Simulation summary

Task: estimate the optB88-vdW on rev-vdW-DF2 geometries result for an ordered monolayer of the carboxylic acid C13H10O2 (R-COOH → RCOO* + H*, R = biphenyl-4-yl, H* on a surface anion) on bare anatase TiO2(101) slab (coverage 5.17 molecules nm⁻², 2 per surface cell) (remark: not checked against measurements; protons moved, so the layer isn't quite the equation's product).
Answer: reaction energy per molecule relative to the uncoated surface and gas-phase molecules (negative = favorable) -1.84 eV

Q: What does PBEsol give for a single Ru adatom on the Cu(111) surface alloy with 25 at.% Co in the outermost layer (remark: a lower site may have been missed; the added element's arrangement is assumed)?
A: The nearest-neighbour distance to Co at the preferred adsorption site is 2.15 Å, the adatom height at the lowest-energy site, relative to the outermost atom of the clean surface is 1.68 Å, the Bader charge in the ground-state adsorption site is -0.01 e and the adatom spin moment magnitude (Hirshfeld) at the preferred adsorption site is 2.01 μ_B.

Q: What does r2SCAN+rVV10 give for one triplet O2 molecule in methylated silica glass (SiCOH) with three Si atoms per methyl group (simulation cell Si30C10O55H30) (site of lowest insertion energy in one supercell, nearest atom of the unperturbed glass 2.71 Å from its center, tightest contact O–H 2.76 Å, thermal motion neglected) (remark: the glass is a bond-switching model; the search can miss sites where the gas takes an electron or reacts)?
A: The total Bader charge of the molecule is -0.01 e, the retained fraction of the free molecule's spin moment, m/m_free is 0.99, the length of the intramolecular bond (r_intra) is 1.224 Å, the maximum host-atom displacement is 0.07 Å and the ΔE_strain of the amorphous host is 0.00 eV.

Q: What does transition-state theory on optB88-vdW//r2SCAN+rVV10 give for the reaction O-H* + Ru(EtCp)(NC4H4) → O-Ru(EtCp)* + pyrrole (Ru(EtCp)(NC4H4) = (ethylcyclopentadienyl)(pyrrolyl)ruthenium) at a full inhibitor layer of acetic acid (bound by AcOH + OH* → C2H3O2* + H2O; 0.7 per nm²) on methylated amorphous SiO2 with 2.8 Si-CH3/nm² and 1.4 OH/nm² (model of SiOCH) (1.45 nm² periodic slab, gas held at 10 Pa) (remark: not checked against measurements; one patch of a glass that a learned potential made; the slab may have a lower form; with estimated vibrations)?
A: The Ea for desorption of the gaseous product (Arrhenius, 250 °C) is 0.93 eV and the log10[k_des(product) (s⁻¹)] at 250 °C is 8.5.

Q: What does transition-state theory on rev-vdW-DF2//r2SCAN+rVV10 give for the reaction Mo(C6H6)2 → Mo(C6H6)* + C6H6 on a-Ta2O5 with a surface OH coverage of 4.7 per nm² (1.27 nm² periodic slab, gas held at 10 Pa) (remark: this method missed its lab check on sticking probabilities; a lower path may exist; a structure isn't fully relaxed; one patch of a glass that a learned potential made; the products lie above the transition state; the slab has a lower form; with estimated vibrations)?
A: The common logarithm of the forward reaction rate coefficient (per second, from the adsorbed state) at 250 °C is -4.8.

Q: What does r2SCAN on HSE06 geometries give for N on O's site in monoclinic ZrO2 (P21/c) (charge +2, spin 1/2, on the O site with 3 Zr at a mean 2.09 Å, about C1 symmetry, nucleus: Zr with 7 O at 2.03 to 2.29 Å, 3.12 Å from the atom with the most spin)?
A: The e²qQ/h (⁹¹Zr) is -33.6 MHz and the site spin magnetisation (Voronoi-cell integration) is 0.012 electrons.

Task: estimate the transition-state theory on r2SCAN+rVV10 result for the reaction Si-O + H2O → Si-OH + H-O of one molecule with one Si-O bond in amorphous Zn2SiO4 (at one 1.66 Å bond picked as typical, with the attacked Si bonded to 4 O, and the leaving O to 2 Si and 1 Zn at angles of 120° and 121° to the bond) (remark: not checked against measurements; a learned potential made the glass; other bonds change too; the search is unsure in glasses with a metal; the highest of 2 saddles; includes the molecule's move from another atom, where it may react more easily; rough, as the saddle's unstable mode wasn't resolved; no tunnelling or back reaction).
Answer: decadic logarithm of the rate coefficient in s⁻¹ for a molecule in the site neighbouring the bond at 400 °C 0.8 and decadic logarithm of the rate coefficient in s⁻¹ for a molecule in the site neighbouring the bond at 900 °C 5.8

Task: estimate the RPBE + defect scattering theory result for interstitial H in ZrSi2 (Cmcm) (remark: not checked against measurements).
Answer: orientationally averaged specific residual resistivity (dilute limit) 4.08 μΩ cm per at.%

Task: estimate the PBEsol result for tetragonal P42/nmc HfO2 with Y substituting 6.25% of the cation sites and charge-compensating vacancies on 1.56% of the O sites (εxx = εyy = -1% referred to the polar phase's (001) plane, this phase's own lowest-energy orientation, one SQS realization, Hf30Y2O63) (remark: not checked against measurements).
Answer: mean optical dielectric constant 5.11

Task: estimate the HSE06 result for wurtzite AlN with Sc on 20.8% of the cation sites (stress-free, one quasi-random Al38Sc10N48 cell).
Answer: a lattice parameter 3.200 Å and lattice parameter c 5.002 Å

Task: estimate the RPBE-D3//r2SCAN+rVV10 result for Pt(MeCp)Me3 adsorbed on bare β-Ga2O3(010) (adsorbed without dissociation, 0.73/nm²) (remark: not checked against measurements; partly dissociated, with a bond stretched by over 18%; the surface is metastable, as it has a lower form).
Answer: adsorption energy E_ads (negative = exothermic) -1.39 eV

Q: What does LAK + Boltzmann transport with a constant mean free path give for SrGe2 (P-3m1) (r2SCAN structure) (remark: the same calculation in r2SCAN missed its lab check; the mean Hall coefficient's sign depends on the scattering that is assumed; so anisotropic that a polycrystal's value can lie far from the mean)?
A: The weak-field ordinary Hall coefficient at 295 K with the magnetic field along the a axis is -8.16 ×10⁻¹⁰ m³/C, the low-field ordinary RH (295 K, H ∥ c) is -42.3 ×10⁻¹⁰ m³/C and the directional mean of the ordinary Hall coefficient for ωcτ ≪ 1 at 295 K (RH < 0 for electrons) is -19.5 ×10⁻¹⁰ m³/C.

Q: What does r2SCAN on r2SCAN+rVV10 geometries give for a C atom (bonded to H and 2 C, and to 2 Ru of the surface) of intact adsorbed 3-hexyne on H-covered Ru(0001) (θ = 1 ML, fcc sites) (areal coverage of 0.99 per square nanometer) (remark: at best metastable, as a reacted form is lower; a bond of the surface opens)?
A: The ground-state Bader charge of C is -0.17 e, the final-state Bader charge of C, including the core-hole charge is -1.15 e and the extra electrons in the adsorbate's Bader volumes with the core hole relative to the ground state (overestimate of charge transfer) is 0.81.

Task: estimate the r2SCAN with semicore states result for an O atom (bonded to 4 Zn at 1.92 to 1.95 Å) in non-crystalline Ga-Zn oxide of metal composition Ga:Zn = 1:5 (melt-quench model no. 2, without defects) (remark: such values missed their lab check; a learned potential made the glass).
Answer: NQCC C_Q for ¹⁷O 2.28 MHz

Q: What does r2SCAN on r2SCAN+rVV10 geometries give for wurtzite AlN with C replacing N at the 180° domain wall on (21-30) (charge state -1, one defect per 81 Å² of an IDB* kinked every 2½ cells, wall step displacing the kinks, -2% biaxial strain perpendicular to the polarization) (remark: not checked against measurements)?
A: The Eb of the pristine domain wall (same wall area) is 1.248 eV.

Q: What does PBEsol give for Pd migration by the interstitial mechanism in wurtzite GaN (P63mc) (path: the lowest for long-range travel within one plane, charge 0) (remark: not checked against measurements)?
A: The E_mig is 0.64 eV, the migration volume (positive if pressure raises the barrier) is -0.4 Å3, the slope of migration energy vs. tensile biaxial strain in the (001) plane is 64 meV/%, the min. dE_m/dε over orientations (uniaxial stress ∥ [100], tensile ε > 0) is 9 meV/% and the largest (most positive) strain coefficient of the migration energy among orientations, under uniaxial tension along [100] is 36 meV/%.

Q: What does r²SCAN give for interstitial O in amorphous InGaZnO4 (mean over sites) (remark: a learned potential made the glass; not checked against measurements, and a related check on crystals missed)?
A: The ε(0/-2) − Ev is 0.53 eV.

Task: estimate the HISS result for interstitial Rh in monoclinic HfO2 (P21/c) (net spin 0 μB at charge +3 and 1 μB at charge +2) (remark: a lower electronic state was found; an unsure charge correction; the host also self-traps holes; such barriers missed their lab check, and real ones can be far lower).
Answer: ΔEb for hole capture, q = +2 (classical, from potential energy curves along the configuration coordinate) 0.00 eV and Marcus barrier for valence-band hole capture by the +2 charge state 0.02 eV

Task: estimate the TASK on r2SCAN geometries result for 3C-SiC (F-43m) with P on 3.7% of the C sites (1.8×10²¹ cm⁻³) (periodic array of neutral dopants, at the undoped r2SCAN lattice, no spin-orbit coupling) (remark: the same calculation in HSE06 missed its lab check).
Answer: theoretical band gap change of the undoped host at the same electron concentration in a jellium background -0.053 eV, m*_opt (undoped host + jellium, same electron concentration) 0.354 m_e and intraband plasma frequency of the pure host at equal electron doping with a homogeneous neutralizing background 2.64 eV

Q: What does r2SCAN+rVV10//rev-vdW-DF2 give for the dissociation step *CH2NCH → *CH2N + *CH on the Al-terminated (001) facet of theta-phase CuAl2 (remark: not checked against measurements)?
A: The reaction energy for separately adsorbed reactants and products is -0.86 eV.

Q: What does optB88-vdW//rev-vdW-DF2 give for adsorbed SiI2(CH3)2 on Mo(110) (remark: the same calculation in rev-vdW-DF2 missed its lab check; some starts fell apart, so it may be short-lived)?
A: The E_ads (negative if bound) is -1.51 eV and the ΔEf [CH4(g)/SiH4(g)/HI(g)/H2(g) reference] is -2.69 eV.

Task: estimate the rev-vdW-DF2 result for BCl3(s) (crystalline molecular solid, P63/m symmetry, primitive-cell Z = 2).
Answer: d_avg(B–Cl) 1.745 Å, shortest intermolecular Cl···Cl distance 3.62 Å and shortest intermolecular d(Cl···B) 3.92 Å

Q: What does r2SCAN+rVV10 on rescaled rev-vdW-DF2 geometries give for one P atom replacing one Si atom 3.1 Å under the Si-terminated (111) face of TiSi2 in the C54 structure (crystal axes a, b, c in order of increasing length) (remark: the same calculation in rev-vdW-DF2 missed its lab check on pure metals; the clean surface is partly reconstructed)?
A: The substitution energy E_sub with PH3 gas minus 3/2 H2 as the P reservoir and solid Si as the Si reservoir is -0.44 eV and the ΔE_seg (this site minus the equivalent site at 4.4 Å depth) is 0.05 eV.

Q: What does PBE0-D3(BJ)//ωB97X-D3(BJ) give for the gas-phase dissociative electron attachment e⁻ + ZrCpBr → ZrBr + Cp⁻ (remark: not checked against measurements; a ground state's spin is unsure)?
A: The thermodynamic threshold (T = 0 K) is 3.19 eV.

Task: estimate the ωB97X-D3(BJ) result for gaseous SnMe(OMe)3 (name: trimethoxo(methyl)tin).
Answer: zero-point energy 4.416 eV

Task: estimate the B2GP-PLYP-D3(BJ)//ωB97X-D3(BJ) result for the gas-phase dissociative electron attachment e⁻ + toluene → CH2Ph⁻ + H (remark: not checked against measurements).
Answer: thermodynamic threshold (T = 0 K) 2.91 eV

Q: What does PBE0-D3(BJ)//ωB97X-D3(BJ) give for the reaction Si(NCO)4(g) + e⁻ → Si(NCO)3(g) + NCO⁻(g) (remark: not checked against measurements)?
A: The thermodynamic threshold (T = 0 K) is 1.77 eV.

Q: What does PBE0-D3(BJ)//ωB97X-D3(BJ) give for the gas-phase dissociative electron attachment e⁻ + 2-C5F8 → C2F5⁻ + CF3CC (parent molecule: octafluoro-2-pentyne) (remark: not checked against measurements)?
A: The thermodynamic threshold (T = 0 K) is 3.53 eV.

Task: estimate the HSE06 on r2SCAN geometries result for an O atom (bonded to 3 In; 3.81 Å from the defect) at interstitial H (charge -1; as H on metal; nearest metals In at 1.8 Å, Zn at 1.9 Å, In at 2.7 Å, Zn at 2.8 Å and Zn at 3.6 Å) in amorphous In-Ga-Zn oxide (In:Ga:Zn = 5:1:3) (remark: such values missed their lab check; a learned potential made the glass; usually not the lowest form at this charge).
Answer: NQCC C_Q for ¹⁷O 5.22 MHz

Task: estimate the LAK on r2SCAN geometries result for an O atom (bonded to 4 In; 3.95 Å from the defect) at interstitial H (charge -1; as a hydroxyl; nearest metals In at 2.6 Å, In at 2.6 Å, Zn at 2.7 Å, In at 2.7 Å and Zn at 2.7 Å) in non-crystalline In-Zn oxide of metal composition In:Zn = 1:1 (remark: such values missed their lab check; a learned potential made the glass; the structure isn't a minimum in HSE06; it may ionize in a larger cell; metals trap two of the electrons, and in HSE06 such forms are almost never as stable as charge +1; includes a lasting rearrangement of the glass).
Answer: NQCC C_Q for ¹⁷O 3.29 MHz

Task: estimate the transition-state theory on rev-vdW-DF2//r2SCAN+rVV10 (no better than guessing on published processes) result for the initial uptake of bis(ethylbenzene)molybdenum after the inhibitor trimethoxy(propyl)silane (100 Pa; a full layer wherever it stays) on bare TiN(100) versus amorphous SiO2 with 4.1 OH per nm² (precursor at 10 Pa) (remark: this method missed its lab check on sticking probabilities; first steps on ideal surfaces, not a film's selectivity; one patch of a glass that a learned potential made; the limits are for a further step that takes 1 s or no time; the slab has a lower form; this approach missed its lab check on selectivity; uptake on SiO2 is rough; uptake on TiN(100) may be too high).
Answer: lower bound of log10 of the TiN(100)-to-SiO2 uptake-rate ratio at 150 °C -0.6, lower bound of log10 of the TiN(100)-to-SiO2 uptake-rate ratio at 250 °C -0.5, lower bound of log10 of the TiN(100)-to-SiO2 uptake-rate ratio at 350 °C -0.4, upper limit of log10 of the uptake rate on TiN(100) over that on SiO2 at 150 °C 1.8, upper limit of log10 of the uptake rate on TiN(100) over that on SiO2 at 250 °C 4.1 and upper limit of log10 of the uptake rate on TiN(100) over that on SiO2 at 350 °C 5.7

Task: estimate the ωB97X-D3(BJ) result for the gas-phase ligand exchange InCp + Al(CH3)3 → In(CH3) + Al(CH3)2Cp.
Answer: 298 K reaction entropy at 1 bar 7.4 J/(mol K) and zero-point vibrational energy contribution to the heat of reaction -0.3 kJ mol⁻¹